Computed values

gamma′-Ni3Al (Pm-3m) (+1.6% uniaxial strain along [001]) was studied in GGA-PBEsol, where its volumetric mass density equals 7.709 g/cc, its average nearest-neighbor distance ⟨dNN⟩ equals 2.473 Å, its shortest Al nearest-neighbour distance equals 2.473 Å, its longest Al bond length in the first coordination shell equals 2.501 Å and its average lateral strain equals -0.602 %. Measurements on unstrained Ni3Al (Pm-3m) find a density of 7.5 g/cm³. cubic AlCr4CuS8 (F-43m, no. 216) ((001) biaxial strain, ε = +1.5%) was studied in GGA-PBE, where its volumetric mass density equals 3.670 g/cc, its average nearest-neighbor distance ⟨dNN⟩ equals 2.332 Å, its shortest S nearest-neighbour distance equals 2.309 Å, its longest S bond length in the first coordination shell equals 2.477 Å and its perpendicular strain ε⊥ along the (001) normal equals -1.434 %. LaYO3 (P3m1) was studied in GGA-PBE, where its volumetric mass density equals 6.018 g/cc, its average nearest-neighbor distance ⟨dNN⟩ equals 2.333 Å, its lattice constant a equals 3.812 Å, its c equals 6.047 Å and its mean distance between the yttrium site and the 4 closest atoms equals 2.241 Å. Within GGA-PBEsol, Pb2SnNb3O9 (P4/mmm) is found to have a volumetric mass density of 8.061 g/cc, an average nearest-neighbor distance ⟨dNN⟩ of 2.180 Å, a lattice constant a of 4.034 Å, a c of 12.10 Å and a mean distance between the niobium site and the 6 closest atoms of 2.017 Å. tetragonal InO3Sc (I4/mcm, no. 140) was studied in GGA-PBEsol, where its volumetric mass density equals 5.480 g/cc, its average nearest-neighbor distance ⟨dNN⟩ equals 2.102 Å, its lattice constant a equals 5.696 Å, its c equals 7.762 Å and its mean distance between the indium site and the 6 closest atoms equals 2.097 Å. Within GGA-PBEsol, monoclinic Al4GaN6Sc (Cm, no. 8) is found to have a volumetric mass density of 3.807 g/cc, an average nearest-neighbor distance ⟨dNN⟩ of 1.908 Å, a lattice constant a of 5.536 Å, a lattice constant b of 9.601 Å, a c of 5.033 Å and a lattice angle β of the conventional cell of 90.09 °. Within GGA-PBE, monoclinic FePt3 (C2/m, no. 12) is found to have a volumetric mass density of 17.83 g/cc, an average nearest-neighbor distance ⟨dNN⟩ of 2.715 Å, a lattice constant a of 9.199 Å, a lattice constant b of 2.761 Å, a c of 4.788 Å and a lattice angle β of the conventional cell of 100.8 °. As measured, FePt3 (isoferroplatinum, Pm-3m) has a density of 18.41 g/cm³ (calculated from X-ray cell). pyrochlore lutetium digermanate (Fd-3m, no. 227) was studied in GGA-PBEsol, where its volumetric mass density equals 8.526 g/cc, its average nearest-neighbor distance ⟨dNN⟩ equals 1.964 Å, its lattice constant a equals 9.817 Å and its mean distance between the germanium site and the 6 closest atoms equals 1.903 Å. Within GGA-PBE, tetragonal aluminum orthoarsenate (I-4, no. 82) is found to have a volumetric mass density of 2.693 g/cc, an average nearest-neighbor distance ⟨dNN⟩ of 1.715 Å, a lattice constant a of 5.177 Å, a c of 7.634 Å and a mean distance between the arsenic site and the 4 closest atoms of 1.706 Å. In experiments on AlAsO4 (alarsite, P3121), the density is 3.32 g/cm³. rhombohedral Ag2S6SnW (R3, no. 146) was studied in GGA-PBE, where its volumetric mass density equals 5.558 g/cc, its average nearest-neighbor distance ⟨dNN⟩ equals 2.417 Å, its lattice constant a equals 6.562 Å, its c equals 17.08 Å and its mean distance between the tin site and the 6 closest atoms equals 2.713 Å. tetragonal AlAs2Ga2N (I-4m2, no. 119) was studied in GGA-PBEsol, where its volumetric mass density equals 4.965 g/cc, its average nearest-neighbor distance ⟨dNN⟩ equals 2.247 Å, its lattice constant a equals 3.745 Å, its c equals 15.75 Å and its mean distance between the nitrogen site and the 4 closest atoms equals 2.097 Å. Within r²SCAN, orthorhombic ordered Si1.5Ge0.5Pd (F222, no. 22) is found to have a volumetric mass density of 6.646 g/cc, an average nearest-neighbor distance ⟨dNN⟩ of 2.442 Å, a lattice constant a of 2.866 Å, a lattice constant b of 5.511 Å, a c of 23.40 Å and a mean distance between the palladium site and the 10 closest atoms of 2.825 Å. Ge2TaSbTe5 (P3m1) was studied in rev-vdW-DF2, where its volumetric mass density equals 7.025 g/cc, its average nearest-neighbor distance ⟨dNN⟩ equals 2.834 Å, its lattice constant a equals 3.912 Å, its c equals 19.37 Å and its mean distance between the tantalum site and the 6 closest atoms equals 2.840 Å. Within GGA-PBE, GaAl2P3 (P3m1) is found to have a volumetric mass density of 2.874 g/cc, an average nearest-neighbor distance ⟨dNN⟩ of 2.382 Å, a lattice constant a of 3.894 Å, a c of 9.533 Å and a mean distance between the phosphorus site and the 4 closest atoms of 2.384 Å. Within GGA-PBE, zinc-blende magnesium selenide (F-43m, no. 216) is found to have a volumetric mass density of 3.189 g/cc, an average nearest-neighbor distance ⟨dNN⟩ of 2.595 Å, a lattice constant a of 5.992 Å and a shortest interatomic distance involving Mg of 2.595 Å. When MgSe (cubic) is measured, the density is 4.2 g/cm³. YAlN2 (P3m1) was studied in GGA-PBEsol, where its volumetric mass density equals 4.237 g/cc, its average nearest-neighbor distance ⟨dNN⟩ equals 1.978 Å, its lattice constant a equals 3.460 Å, its c equals 5.439 Å and its mean distance between the yttrium site and the 4 closest atoms equals 2.187 Å. cubic O8SiZr3 (P-43m, no. 215) (under uniaxial strain of +3.6% in the [110] direction) was studied in r²SCAN, where its volumetric mass density equals 5.526 g/cc, its average nearest-neighbor distance ⟨dNN⟩ equals 1.902 Å, its shortest Zr nearest-neighbour distance equals 2.057 Å, its longest Zr bond length in the first coordination shell equals 2.105 Å and its average lateral strain equals -1.093 %. trigonal LaLiO9SrZr3 (P3m1, no. 156) was studied in GGA-PBE, where its volumetric mass density equals 4.966 g/cc, its average nearest-neighbor distance ⟨dNN⟩ equals 2.108 Å, its lattice constant a equals 5.852 Å, its c equals 7.343 Å and its mean distance between the zirconium site and the 6 closest atoms equals 2.100 Å. rhombohedral tungsten(III) fluoride (R-3c, no. 167) was studied in GGA-PBEsol, where its volumetric mass density equals 6.348 g/cc, its average nearest-neighbor distance ⟨dNN⟩ equals 2.018 Å, its lattice constant a equals 5.358 Å, its c equals 15.21 Å and its mean distance between the tungsten site and the 6 closest atoms equals 2.018 Å. Within rev-vdW-DF2, orthorhombic ordered W0.25Mo0.75S2 (Pmm2, no. 25) is found to have a volumetric mass density of 5.635 g/cc, an average nearest-neighbor distance ⟨dNN⟩ of 2.410 Å, a lattice constant a of 3.168 Å, a lattice constant b of 12.34 Å, a c of 5.488 Å and a mean distance between the sulfur site and the 3 closest atoms of 2.411 Å. cubic TiZn2 (Fd-3m, no. 227) (Fd-3m input geometry) was studied in GGA-PBEsol, where its volumetric mass density equals 6.832 g/cc, its average nearest-neighbor distance ⟨dNN⟩ equals 2.628 Å, its lattice constant a equals 7.029 Å and its shortest interatomic distance involving Zn equals 2.485 Å. Within GGA-PBEsol, CoPt2Cu (P2/m) is found to have a volumetric mass density of 16.04 g/cc, an average nearest-neighbor distance ⟨dNN⟩ of 2.617 Å, a lattice constant a of 4.528 Å, a lattice constant b of 2.676 Å, a c of 4.687 Å and a lattice angle β of the conventional cell of 110.8 °. NaCl-type mercury(II) sulfide was studied in GGA-PBEsol, where its volumetric mass density equals 9.451 g/cc, its average nearest-neighbor distance ⟨dNN⟩ equals 2.734 Å, its lattice constant a equals 5.468 Å and its mean distance between the mercury site and the 6 closest atoms equals 2.734 Å. Experimentally, HgS (cinnabar, P3121) has a density of 8.1 g/cm³. Within GGA-PBEsol, monoclinic Au3Sb2Sn2 (Cm, no. 8) is found to have a volumetric mass density of 10.98 g/cc, an average nearest-neighbor distance ⟨dNN⟩ of 2.838 Å, a lattice constant a of 13.16 Å, a lattice constant b of 4.322 Å, a c of 6.142 Å and a lattice angle β of the conventional cell of 111.9 °. trigonal Ge2PbSi (P3m1, no. 156) was studied in GGA-PBE, where its volumetric mass density equals 5.797 g/cc, its average nearest-neighbor distance ⟨dNN⟩ equals 2.535 Å, its lattice constant a equals 4.225 Å, its c equals 21.15 Å and its mean distance between the lead site and the 4 closest atoms equals 2.707 Å. tetragonal AuGaSb (P4/nmm, no. 129) was studied in LDA, where its volumetric mass density equals 9.482 g/cc, its average nearest-neighbor distance ⟨dNN⟩ equals 2.632 Å, its lattice constant a equals 5.188 Å, its c equals 5.055 Å and its mean distance between the gallium site and the 10 closest atoms equals 3.145 Å. K3NaCrCl6 (R-3m) was studied in r²SCAN, where its volumetric mass density equals 2.123 g/cc, its average nearest-neighbor distance ⟨dNN⟩ equals 2.703 Å, its lattice constant a equals 12.71 Å, its c equals 6.789 Å and its mean distance between the chromium site and the 6 closest atoms equals 2.524 Å. tetragonal BC2Tl2 (I4/mmm, no. 139) was studied in GGA-PBEsol, where its volumetric mass density equals 9.864 g/cc, its average nearest-neighbor distance ⟨dNN⟩ equals 1.869 Å, its lattice constant a equals 3.658 Å, its c equals 11.16 Å and its mean distance between the thallium site and the 5 closest atoms equals 2.572 Å. monoclinic tin(IV) oxide (C2/m, no. 12) was studied in GGA-PBE, where its volumetric mass density equals 5.734 g/cc, its average nearest-neighbor distance ⟨dNN⟩ equals 2.015 Å, its lattice constant a equals 13.22 Å, its lattice constant b equals 4.024 Å, its c equals 6.877 Å and its lattice angle β of the conventional cell equals 107.4 °. When SnO2 (cassiterite, P42/mnm) is measured, the density is 6.99 g/cm³ (pure material). Within GGA-PBEsol, cubic platinum monosilicide (P2_13, no. 198) is found to have a volumetric mass density of 12.60 g/cc, an average nearest-neighbor distance ⟨dNN⟩ of 2.446 Å, a lattice constant a of 4.900 Å and a mean distance between the platinum site and the 13 closest atoms of 2.873 Å. As measured, PtSi (MnP type, Pnma) has a density of 12.394 g/cm³ (X-ray density). Within GGA-PBEsol, MgCd2S3 (Immm) is found to have a volumetric mass density of 5.017 g/cc, an average nearest-neighbor distance ⟨dNN⟩ of 2.646 Å, a lattice constant a of 3.777 Å, a lattice constant b of 5.339 Å, a c of 11.33 Å and a mean distance between the sulfur site and the 6 closest atoms of 2.671 Å. Within GGA-PBEsol, tetragonal I2N2Sr2Ti (I4/mmm, no. 139) is found to have a volumetric mass density of 5.249 g/cc, an average nearest-neighbor distance ⟨dNN⟩ of 2.521 Å, a lattice constant a of 4.141 Å, a c of 18.63 Å and an average first-shell bond length around the I site of 3.112 Å.